Within r²SCAN, an O atom (neighbours Zn at 1.87 Å (which has 4 O), Zn at 1.93 Å (5 O), Ga at 1.95 Å (5 O); 2.6 Å from the defect) at interstitial H (charge -1; as H on metal; nearest metals Ga at 1.8 Å, In at 1.9 Å, Ga at 2.7 Å, Zn at 3.0 Å and In at 3.1 Å) in amorphous InGaZnO4 (remark: such values missed their lab check; a learned potential made the glass; usually not the lowest form at this charge) is found to have a ¹⁷O quadrupolar coupling constant C_Q of 1.51 MHz and a quadrupolar asymmetry parameter η_Q of 0.81.